crystal, symmetry, method, E_f [eV per atom]
tetragonal MnLiSb, P4/nmm, r²SCAN+rVV10, -0.47